compound & symmetry & method & CIELAB lightness & CIE a* & color parameter b* & chroma C* \\
\hline
Ca1 Li3 Zn8 & P3m1 & r2SCAN meta-GGA & 87 & 0.00 & 0.00 & 0.00 \\
Ca2MgZn3In4 & P-4m2 & r2SCAN meta-GGA & 81 & 1 & -1 & 1 \\
As4 Sc2 Y1 Zr1 & P2/m & r2SCAN meta-GGA & 70 & -2 & -1 & 3 \\
Ga3 Ru1 Zr3 & C2/m & r2SCAN meta-GGA & 75 & 1 & 3 & 3 \\
Fr1 In1 Te1 & Cmcm & r²SCAN+rVV10 & 56 & -3 & -8 & 9 \\
Co2 Sb2 Y1 & I4/mmm & r2SCAN meta-GGA & 73 & -2 & 3 & 3 \\
Au1 Ca3 Sn2 & P4/mmm & r2SCAN meta-GGA & 83 & 1 & 17 & 17 \\
Ni1 Pd6 Ta1 & I4/mmm & r2SCAN meta-GGA & 85 & 1 & 5 & 5 \\